Computed values

Compound & Space group & System & Method & Remark & Isotropic ⁷⁵As hyperfine coupling a [MHz] & Axial ⁷⁵As hyperfine coupling b (A∥ = a + 2b) [MHz] \\
\hline
zinc blende gallium arsenide & F4̄3m & substitutional silicon on the arsenic site paired with a vacant gallium site (Si_As–Va_Ga), charge -1, spin 1/2, about Cs symmetry, nucleus: As with 4 Ga at 2.45 to 2.47 Å, 4.0 Å from the atom with the most spin & PBEsol on HSE06 geometries & this charge is never the stable one; not a gapped ground state in this method; the isotropic part lacks core polarization; in a test radical the isotropic part was over 25% off the all-electron value & 23.7 & 8.74 \\